Formula	Space group	Case	Method	Remark	Result
pristine (111) facet of Ni	-	ordered monolayer of the thiol C6H6S (R-SH → RS* + ½ H2, R = phenyl), 4.81 × 10¹⁴ molecules/cm², 2 per cell	r2SCAN+rVV10 on rev-vdW-DF2 geometries	not checked against measurements	energy of reaction per attached molecule starting from the unfunctionalised substrate and the gas (negative if downhill) -2.11 eV; work function of the bare surface 5.03 eV
CoSi2(s) formation via CoH(PF3)4(g) + 2/3 Si3H8(g) → CoSi2(s) + 4 PF3(g) + 19/6 H2(g)	-	-	r2SCAN+rVV10//rev-vdW-DF2	this method missed its lab check, putting depositions too far uphill	ΔE_rxn (electronic) 1.10 eV; ΔG_rxn (200 °C, each gas at 1 bar) -2.77 eV; ΔG_rxn (300 °C, each gas at 1 bar) -3.49 eV; ΔG_rxn (400 °C, each gas at 1 bar) -4.21 eV
Zn at the coincidence-site interface formed by Cu(111) and wurtzite-type AlN(000-1) with N termination	-	most stable site, solute coverage 1 atom per 0.72 nm², 13:9 coincidence cell, 13.9° rotation, AlN strained -2.2% and -2.2%	r²SCAN	an idealized interface, with no sites tried inside the AlN	shortest Zn–N interatomic distance involving the solute 1.91 Å; shortest Zn–Cu interatomic distance involving the solute 2.40 Å; Bader charge of the Zn solute 0.59 e; Voronoi volume V_V of solute Zn 14.6 Å^3
N on O's site with added H near the interface of amorphous Al2O3 on β-Ga2O3(-201)	-	distance into β-Ga2O3 from interface 1: 1.1 Å	HSE06	one site in one model; a metastable level; the passivant doesn't stay bonded at the defect; includes a wider rearrangement of the stack; its depth differs with its charge; this method missed its lab check	(+2/+1) charge transition level above the VBM of β-Ga2O3 2.19 eV
ruthenium oxide RuO2	#136	rutile-type structure, uniaxial tension along [001], other stresses relaxed	r²SCAN	-	transverse strain perpendicular to the loading direction and to [100] at 1% tensile strain -0.3 %; transverse strain perpendicular to the loading direction and to [100] at 2.5% tensile strain -0.8 %; transverse strain perpendicular to the loading direction and to [100] at 5% tensile strain -1.5 %; transverse strain perpendicular to the loading direction and to [100] at 7.5% tensile strain -2.1 %; transverse strain perpendicular to the loading direction and to [100] at 10% tensile strain -2.6 %; transverse strain perpendicular to the loading direction and to [100] at 12.5% tensile strain -3.1 %
amorphous In-Ga-Zn oxide (In:Ga:Zn = 1:2:1)	-	O atom (bonded to 3 Ga and 1 Zn; 3.10 Å from the defect) at interstitial H (charge +1; as a hydroxyl; nearest metals Ga at 2.4 Å, Ga at 2.5 Å, Zn at 2.9 Å, In at 3.1 Å and Ga at 3.2 Å)	LAK on r2SCAN geometries	such values missed their lab check; a learned potential made the glass	electric quadrupole coupling constant C_Q of the O-17 nucleus -2.28 MHz
CH2C(O)CHC(C)O on Rh(100)	-	-	rev-vdW-DF2	this method missed its lab check	formation energy (gas-phase references: CH4, H2O, H2) 5.14 eV
amorphous In-Ga oxide (In:Ga = 1:5)	-	O atom (bonded to 3 Ga; 2.55 Å from the defect) at an O vacancy holding one H (charge -1; as H on metal; the missing O was bonded to 3 Ga; nearest metals Ga at 1.7 Å, Ga at 1.8 Å, Ga at 2.2 Å, In at 3.2 Å and Ga at 3.4 Å)	HSE06 on r2SCAN geometries	such values missed their lab check; a learned potential made the glass; metals trap two of the electrons, and in HSE06 such forms are almost never as stable as charge +1	electric quadrupole coupling constant C_Q of the O-17 nucleus 6.85 MHz